Simulation summary

Sr₆PbO₈ [Fm-3m], (100) surface plane | DFT (r2SCAN) | surface energy σ: 0.62 J m-2
Zr₆Ni₂₃ [Fm-3m] | r²SCAN+rVV10 | particle elongation (Gibbs–Wulff construction): 1 | Wulff shape flatness: 1 | weighted surface energy γ̄ (Wulff shape): 2.642 J m-2 | energy of formation of a 5 nm nanocrystal: -0.080 eV per atom | Wadell sphericity of the Wulff polyhedron: 0.97
SrRu2Ga2C [P4/mmm] | DFT (r2SCAN) | particle elongation (Gibbs–Wulff construction): 1 | Wulff shape flatness: 1.18 | percentage area of the main crystallographic form in the equilibrium habit: 31 % | weighted surface energy γ̄ (Wulff shape): 1.40 J m-2 | energy of formation of a 5 nm nanocrystal: -0.177 eV per atom | Wadell sphericity of the Wulff polyhedron: 0.95
MgZn2Se3 [Cc], Na on Mg's site | the study of a defect (r²SCAN, against HSE06's band edges, with one trapped carrier's self-interaction removed) | defect formation enthalpy at mid-gap E_F under the growth conditions most favourable to the defect: 0.43 eV